First-principles data

crystal; functional; remark; minimum energy thermochemically required for the reaction at 0 K [eV]
gas-phase ion-pair formation e⁻ + AlMe2(iBu) → AlMe2⁻ + iBu⁺ (rearranged) + e⁻; B2GP-PLYP-D3(BJ)//ωB97X-D3(BJ); not checked against measurements; 8.96